Simulation summary

HfZrMo4O16 (C2/m), +3% uniaxial strain along [100] by GGA-PBEsol → largest Zr–ligand distance in the first coordination shell 2.084 Å
HfInZr6 (Amm2, no. 38) by r²SCAN → largest Zr–ligand distance in the first coordination shell 3.315 Å